Calculated properties

| crystal | symmetry | method | computed band-gap energy [eV] |
|---|---|---|---|
| InGa₃Se₅ | I2₁2₁2₁, No. 24 | HSE06 | 0.64 |
| Hf₉SbTe₁₇ | P3m1, No. 156 | r2SCAN | 0.00 |
| CsAlSe₂ | C2/c, No. 15 | HSE06 | 3.50 |
| Rb₃K₃Sn₂O₃I₄ | P3̄m1, No. 164 | HSE06 | 3.36 |